{"compound": "orthorhombic gallium ferrite", "space_group": "Pna21", "method": "r2SCAN+U", "pressure derivative of the band gap [meV/GPa]": -1.6, "theoretical bandgap volume deformation potential αV [eV]": 0.30, "theoretical volume deformation potential of the minimum direct band gap [eV]": 0.07, "normalized volume derivative of the magnetic moment, (V/M)(dM/dV)": 0.09, "inverse volume compressibility [GPa]": 193, "observed": "bulk modulus = 226 GPa (Pc2_1n)"}